crystal & space group & case & expt. & theory & remark & E$_{form}$ [eV per atom] \\
\hline
orthorhombic ordered PbHf$_{0.5}$Ti$_{0.5}$S$_{3}$ & Amm2 & - & - & GGA-PBEsol & - & -0.96 \\
tetragonal PdCoGeSi & P4mm & - & - & PET-OMat-S (machine-learned potential) & - & -0.29 \\
orthorhombic Ni$_{3}$CoHf$_{2}$Si$_{4}$ & C222 & - & - & GGA-PBE & - & -0.75 \\
Au2GaAlO4 & P-3m1 & - & - & r²SCAN & doubtful: it includes the strain energy of another functional's geometry & -1.73 \\
tetragonal Pt$_{3}$Rh$_{3}$Hf$_{2}$B$_{2}$ & P4mm & - & - & r²SCAN & doubtful: it includes the strain energy of another functional's geometry & -0.73 \\
Ga5Al2PAs6 & R3m & - & - & SCAN & doubtful: it includes the strain energy of another functional's geometry & -0.45 \\
monoclinic Nb$_{3}$AsP$_{2}$ & Cm & Cm ordering, 50% unlike pairs & - & GGA-PBE & - & -0.90 \\
CsCl-type cobalt monoaluminide & - & - & formation enthalpy = -108.4 kJ/mol (B2) & LDA & - & -0.69 \\
hexagonal SnRh & P6$_{3}$/mmc & - & - & PET-OMat-S (machine-learned potential) & - & -0.45 \\
trigonal AlGaNP & P3m1 & - & - & GGA-PBEsol & - & -0.41 \\
rhombohedral ordered Cd$_{0.4}$Zn$_{0.6}$S$_{0.8}$Te$_{0.2}$ & R3m & - & - & PET-OMat-S (machine-learned potential) & - & -0.61 \\
orthorhombic Sn$_{2}$AuPd$_{5}$ & Amm2 & - & - & GGA-PBE & - & -0.41 \\